DFT results

triclinic ZrY2GeSe6 (space group P-1)
functional: HSE06+D3
enthalpy of formation: -1.59 eV atom⁻¹

Si3PH6 (space group I213)
functional: DFT-r2SCAN
enthalpy of formation: -0.01 eV atom⁻¹

monoclinic Bi2SbSe5 (space group C2/m)
functional: DFT-r2SCAN
enthalpy of formation: -0.35 eV atom⁻¹

triclinic TcMoBr7 (space group P1)
functional: r2SCAN+rVV10
enthalpy of formation: -0.63 eV atom⁻¹

rock-salt CdS (space group Fm-3m)
functional: r2SCAN+rVV10
enthalpy of formation: -0.75 eV atom⁻¹
experiment: CdS (α, wurtzite, P63mc): formation enthalpy -34.5 kcal/mol (298 K)

In2BiAs (space group I-42d)
functional: r2SCAN+rVV10
enthalpy of formation: -0.18 eV atom⁻¹

tetragonal SnZrF8 (space group P4_2/m)
functional: DFT-r2SCAN
enthalpy of formation: -3.30 eV atom⁻¹

Cd2Ru2O7 (space group Fd-3m)
functional: DFT-r2SCAN
enthalpy of formation: -1.21 eV atom⁻¹

monoclinic SnZrBi2S6 (space group P2_1/m)
functional: r2SCAN+rVV10
enthalpy of formation: -0.86 eV atom⁻¹

orthorhombic Zn3WAs4 (space group Pmn2_1)
functional: r2SCAN+rVV10
enthalpy of formation: 0.03 eV atom⁻¹

orthorhombic MgLi2Cl4 (space group Imma)
functional: r2SCAN0
enthalpy of formation: -2.16 eV atom⁻¹

tetragonal Zn3Fe3As4 (space group P-4m2)
functional: r2SCAN+rVV10
enthalpy of formation: -0.05 eV atom⁻¹

cubic PtCaTe (space group F-43m)
functional: r2SCAN+rVV10
enthalpy of formation: -1.07 eV atom⁻¹

monoclinic Al3NiSiN5 (space group P2_1)
functional: DFT-r2SCAN
enthalpy of formation: -1.22 eV atom⁻¹

rhombohedral CrFeS3 (space group R3c)
functional: DFT-r2SCAN
enthalpy of formation: -0.73 eV atom⁻¹

orthorhombic Zr2Cu2O5 (space group Immm)
functional: DFT-r2SCAN
enthalpy of formation: -2.50 eV atom⁻¹